DFT (r2SCAN) gives the (W_Hf + H_i) complex in hafnium zirconate (Pc) (total magnetization (μB): 1 for q = 0, 2 for q = -1, metastable minimum for q = -1) (remark: the carrier changes its orbital on the way; the host also self-traps holes; from an extrapolated curve; such barriers missed their lab check, and real ones can be far lower) a Marcus capture barrier (hole capture at charge -1) of 0.91 eV.

DFT (r2SCAN) gives the Fe_Y defect in cubic yttrium(III) oxide (Y site in a shell of 6 O, mean radius 2.28 Å, charge states -1 and -2 with net moments of 4 μB and 3 μB respectively, the -1 state being metastable) (remark: a real capture probably passes through an excited state; from an extrapolated curve; such barriers missed their lab check, and real ones can be far lower) a Marcus capture barrier (electron capture at charge -1) of 0.12 eV.

DFT (r2SCAN) predicts that the Nb_Zr defect in monoclinic zirconium oxide (P21/c) (M_tot = 0 μ_B at q = +1, M_tot = 1 μ_B at q = 0) (remark: such barriers missed their lab check, and real ones can be far lower) has a Marcus capture barrier (electron capture at charge +1) of 0.01 eV.

DD-r2SCAN predicts that the Os_Al defect in wurtzite aluminium nitride (P63mc) (M_tot = 1 μ_B at q = +2, M_tot = 0 μ_B at q = +1) (remark: such barriers missed their lab check, and real ones can be far lower) has a Marcus capture barrier (hole capture at charge +1) of 0.46 eV.

HISS predicts that the (Mg_Si + v_O) complex in alpha-quartz silicon dioxide (P3221) (total magnetization (μB): 0 for q = +2, 1 for q = +1, metastable minimum for q = +1) (remark: it has rearranged away from the named sites; a lower electronic state was found; an unsure charge correction; the carrier changes its orbital on the way; one vibration describes it poorly; such barriers missed their lab check, and real ones can be far lower) has a Marcus capture barrier (electron capture at charge +2) of 0.15 eV, a classical capture barrier from the configuration-coordinate curves (hole capture at charge +1) of 0.58 eV and a Marcus capture barrier (hole capture at charge +1) of 0.29 eV.

HISS predicts that Bi on La's site in hexagonal La2O3 (P-3m1) (net spin 1 μB at charge +1 and 0 μB at charge 0) (remark: one charge is never the lowest (negative U); the host also self-traps holes; such barriers missed their lab check, and real ones can be far lower) has a Marcus capture barrier (hole capture at charge 0) of 0.02 eV.

DD-r2SCAN predicts that the Al_Ge defect in alpha-quartz germanium oxide (total magnetization (μB): 2 for q = +1, 1 for q = 0, metastable minimum for q = 0) (remark: the carrier changes its orbital on the way; such barriers missed their lab check, and real ones can be far lower) has a Marcus capture barrier (hole capture at charge 0) of 0.02 eV.

DD-r2SCAN gives B on C's site next to a vacancy of Si in 4H-SiC (P63mc) (on the hexagonal site of Si and the quasi-cubic site of C, net spin 1 μB at charge +2 and 0 μB at charge +1, in a metastable form at charge +1) (remark: it has rearranged away from the named sites; a lower state was found; one charge is never the lowest (negative U); the same atoms are lower as another defect; the carrier moves to other atoms on the way, and a lower barrier may exist; such barriers missed their lab check, and real ones can be far lower) a Marcus capture barrier (hole capture at charge +1) of 0.91 eV.

DD-r2SCAN predicts that Hf on Ga's site next to a vacancy of Ga in beta-Ga2O3 (C2/m) (on the Ga site with 4 O neighbours at a mean 1.84 Å and the Ga site with 4 O neighbours at a mean 1.84 Å, net spin 2 μB at charge +2 and 1 μB at charge +1) (remark: one charge is never the lowest (negative U); the pair isn't bound at some charges; the carrier changes its orbital on the way; one vibration describes it poorly; the host also self-traps holes; such barriers missed their lab check, and real ones can be far lower) has a Marcus capture barrier (hole capture at charge +1) of 0.00 eV.

DD-r2SCAN predicts that the As_O defect in bixbyite indium sesquioxide (total magnetization (μB): 0 for q = +5, 1 for q = +4, metastable minimum for q = +5) (remark: it has rearranged away from the named sites; one charge is never the lowest (negative U); an unsure charge correction; one vibration describes it poorly; the host also self-traps holes; from an extrapolated curve; such barriers missed their lab check, and real ones can be far lower) has a Marcus capture barrier (hole capture at charge +4) of 0.00 eV.

DD-r2SCAN gives the In_P defect in cubic indium(III) phosphide (F-43m) (M_tot = 0 μ_B at q = +4, M_tot = 1 μ_B at q = +3) (remark: one charge is never the lowest (negative U); the carrier changes its orbital on the way; one vibration describes it poorly; such barriers missed their lab check, and real ones can be far lower) a Marcus capture barrier (electron capture at charge +4) of 0.19 eV, a classical capture barrier from the configuration-coordinate curves (hole capture at charge +3) of 0.04 eV and a Marcus capture barrier (hole capture at charge +3) of 0.03 eV.

HISS gives the Fe_Ti defect in anatase titania (I41/amd) (M_tot = 3 μ_B at q = +1, M_tot = 4 μ_B at q = 0) (remark: the same atoms are lower as another defect; such barriers missed their lab check, and real ones can be far lower) a Marcus capture barrier (electron capture at charge +1) of 1.26 eV.

HISS gives the (Ga_Si + Cr_i) complex in diamond cubic elemental silicon (Fd-3m) (M_tot = 4 μ_B at q = +1, M_tot = 5 μ_B at q = 0) (remark: the carrier changes its orbital on the way; such barriers missed their lab check, and real ones can be far lower) a Marcus capture barrier (hole capture at charge 0) of 0.32 eV.

HISS gives Ir on C's site in C (Fd-3m) (net spin 1 μB at charge 0 and 0 μB at charge -1) (remark: such barriers missed their lab check, and real ones can be far lower) a Marcus capture barrier (electron capture at charge 0) of 1.01 eV.

DD-r2SCAN gives the v_Ti defect in tetragonal strontium titanium oxide (I4/mcm) (total magnetization (μB): 1 for q = -1, 0 for q = -2, metastable minimum for q = -1) (remark: one charge is never the lowest (negative U); depends on the cell's size; may include a distortion of the host itself; from an extrapolated curve; such barriers missed their lab check, and real ones can be far lower) a Marcus capture barrier (electron capture at charge -1) of 0.33 eV, a classical capture barrier from the configuration-coordinate curves (hole capture at charge -2) of 0.10 eV and a Marcus capture barrier (hole capture at charge -2) of 0.12 eV.

hybrid DFT (HSE06) predicts that a vanadium substitutional on Hf in tetragonal hafnium orthosilicate (I41/amd) (M_tot = 1 μ_B at q = 0, M_tot = 2 μ_B at q = -1) (remark: the carrier changes its orbital on the way; such barriers missed their lab check, and real ones can be far lower) has a Marcus capture barrier (electron capture at charge 0) of 2.50 eV and a Marcus capture barrier (hole capture at charge -1) of 0.35 eV.

DFT (r2SCAN) gives the Au_Zn defect in sphalerite zinc(II) selenide (M_tot = 2 μ_B at q = +1, M_tot = 1 μ_B at q = 0) (remark: from an extrapolated curve; such barriers missed their lab check, and real ones can be far lower) a Marcus capture barrier (hole capture at charge 0) of 0.01 eV.

HISS gives the Ta_i defect in wurtzite gallium(III) nitride (M_tot = 0 μ_B at q = +3, M_tot = 1 μ_B at q = +2) (remark: the same atoms are lower as another defect; other motions may carry the capture; such barriers missed their lab check, and real ones can be far lower) a Marcus capture barrier (hole capture at charge +2) of 1.18 eV.

DD-r2SCAN gives the v_O defect in zircon (ZrSiO4) (M_tot = 0 μ_B at q = +2, M_tot = 1 μ_B at q = +1) (remark: one charge is never the lowest (negative U); other motions may carry the capture; one vibration describes it poorly; such barriers missed their lab check, and real ones can be far lower) a Marcus capture barrier (electron capture at charge +2) of 0.14 eV.

HISS gives Sr on Hf's site next to a vacancy of O in monoclinic HfO2 (P21/c) (on the O site with 3 Hf neighbours at a mean 2.08 Å, net spin 0 μB at charge +2 and 1 μB at charge +1, in a metastable form at charge +1) (remark: one charge is never the lowest (negative U); such barriers missed their lab check, and real ones can be far lower) a Marcus capture barrier (electron capture at charge +2) of 0.09 eV.

DD-r2SCAN predicts that the N_O defect in cubic scandium(III) oxide (Ia-3) (M_tot = 2 μ_B at q = +3, M_tot = 1 μ_B at q = +2) (remark: one charge is never the lowest (negative U); such barriers missed their lab check, and real ones can be far lower) has a Marcus capture barrier (electron capture at charge +3) of 2.35 eV and a Marcus capture barrier (hole capture at charge +2) of 0.01 eV.

hybrid DFT (HSE06) predicts that the (B_Ge + N_Ge) complex in diamond-cubic germanium (Fd-3m) (M_tot = 2 μ_B at q = -2, M_tot = 1 μ_B at q = -3) (remark: one charge is never the lowest (negative U); the spin is unsure; a lower electronic state was found; it has rearranged away from the named sites; the pair isn't bound at some charges; such barriers missed their lab check, and real ones can be far lower) has a Marcus capture barrier (electron capture at charge -2) of 0.00 eV and a Marcus capture barrier (hole capture at charge -3) of 0.34 eV.

DFT (r2SCAN) gives the N_O defect in theta-aluminium oxide (O site in a shell of 3 Al, mean radius 1.83 Å, charge states +2 and +1 with net moments of 1 μB and 0 μB respectively, the +1 state being metastable) (remark: from an extrapolated curve; such barriers missed their lab check, and real ones can be far lower) a Marcus capture barrier (electron capture at charge +2) of 1.20 eV, a classical capture barrier from the configuration-coordinate curves (hole capture at charge +1) of 0.18 eV and a Marcus capture barrier (hole capture at charge +1) of 0.16 eV.

DFT (r2SCAN) gives the Pd_Ga defect in zincblende gallium(III) phosphide (F-43m) (M_tot = 3 μ_B at q = 0, M_tot = 2 μ_B at q = -1) (remark: the spin is unsure; such barriers missed their lab check, and real ones can be far lower) a Marcus capture barrier (electron capture at charge 0) of 1.69 eV and a Marcus capture barrier (hole capture at charge -1) of 0.31 eV.

hybrid DFT (HSE06) gives the Al_As defect in B3 aluminium arsenide (M_tot = 2 μ_B at q = 0, M_tot = 1 μ_B at q = -1) (remark: such barriers missed their lab check, and real ones can be far lower) a Marcus capture barrier (electron capture at charge 0) of 0.34 eV and a Marcus capture barrier (hole capture at charge -1) of 0.61 eV.

hybrid DFT (HSE06) gives the v_Cu defect in cubic dicopper oxide (Pn-3m) (total magnetization (μB): 1 for q = 0, 0 for q = -1, metastable minimum for q = 0) (remark: such barriers missed their lab check, and real ones can be far lower) a Marcus capture barrier (hole capture at charge -1) of 0.22 eV.

DD-r2SCAN predicts that the Cr_Zn defect in wurtzite zinc(II) oxide (P63mc) (M_tot = 2 μ_B at q = +2, M_tot = 3 μ_B at q = +1) (remark: such barriers missed their lab check, and real ones can be far lower) has a Marcus capture barrier (electron capture at charge +2) of 0.02 eV, a classical capture barrier from the configuration-coordinate curves (hole capture at charge +1) of 0.03 eV and a Marcus capture barrier (hole capture at charge +1) of 0.02 eV.

DD-r2SCAN predicts that Fe on B's site in BN (F-43m) (net spin 4 μB at charge +1 and 5 μB at charge 0, in a metastable form at charge +1) (remark: a lower electronic state was found; such barriers missed their lab check, and real ones can be far lower) has a Marcus capture barrier (hole capture at charge 0) of 0.04 eV.

DFT (r2SCAN) predicts that the (v_Si + H_i) complex in beta-trisilicon tetranitride (total magnetization (μB): 0 for q = +1, 1 for q = 0, metastable minimum for q = 0) (remark: the same atoms are lower as another defect; the spin is unsure; other motions may carry the capture; such barriers missed their lab check, and real ones can be far lower) has a Marcus capture barrier (electron capture at charge +1) of 1.56 eV.

hybrid DFT (HSE06) predicts that O on N's site in Si2N2O (Cmc21) (net spin 0 μB at charge -1 and 1 μB at charge -2, in a metastable form at charge -1) (remark: one charge is never the lowest (negative U); from an extrapolated curve; such barriers missed their lab check, and real ones can be far lower) has a Marcus capture barrier (electron capture at charge -1) of 0.20 eV and a Marcus capture barrier (hole capture at charge -2) of 2.06 eV.

DD-r2SCAN predicts that the (Si_As + v_As) complex in zincblende gallium(III) arsenide (M_tot = 0 μ_B at q = +2, M_tot = 1 μ_B at q = +1) (remark: one charge is never the lowest (negative U); other motions may carry the capture; such barriers missed their lab check, and real ones can be far lower) has a Marcus capture barrier (electron capture at charge +2) of 0.14 eV.

hybrid DFT (HSE06) gives Cu at the B position in cubic boron arsenide (total magnetic moment 2 μB for q = 0 and 1 μB for q = -1) (remark: the spin is unsure; the carrier changes its orbital on the way; such barriers missed their lab check, and real ones can be far lower) a Marcus capture barrier (hole capture at charge -1) of 0.25 eV.